Calculated properties

Q: What does DFT-PBEsol give for Co1 Ni5 Pt4 (#123)?
A: The magnetic moment is 0.63 μB/atom.

Q: What does DFT-PBEsol give for Ca1 O8 Sb2 Sn1 (#12) (using the CaSnAs2O8 cell parameters)?
A: The calculated band gap is 1.18 eV.

Task: estimate the DFT-r2SCAN result for HfWO5 (C2/m) (+0.5% uniaxial strain along [001]).
Answer: lattice constant a 7.704 Å, lattice constant b 7.795 Å, lattice constant c 6.880 Å, density 7.452 g/cm³, mean distance to the nearest neighbour 1.886 Å and shortest distance from O to its first shell of neighbours 1.846 Å

Task: estimate the r2SCAN+rVV10 result for Ge1 La1 Pd3 (#74).
Answer: volume 19.7 Å³/atom

Q: What does DFT-r2SCAN give for Be1 Mg4 Te5 (#82)?
A: The elastic constant C33 is 57.01 GPa, the elastic constant C44 is 22.94 GPa, the Poisson's ratio (Hill average) is 0.319, the longitudinal speed of sound in a polycrystal is 4.031 km/s, the transverse speed of sound in a polycrystal is 2.078 km/s and the elastic Debye temperature is 220.0 K.

Task: estimate the DFT-r2SCAN result for Sb2Te3 (R-3c) (+2% uniaxial strain along [1-100], other dimensions held) (remark: doubtful: the cells may differ in a second way, such as a distortion that only some of them made, so their differences needn't come from the stated change).
Answer: shortest distance from Sb to its first shell of neighbours 2.932 Å

Q: What does DFT (LDA) give for Al1 As1 Hf3 (#63)?
A: The density of states within about 0.2 eV of the Fermi level is 0.658 states/eV per atom.

Task: estimate the HSE06+D3 result for Hf4 S3 Se7 Sn1 (#156) (+1.6% uniaxial deformation along [1-100], cell otherwise fixed).
Answer: calculated band gap 0.98 eV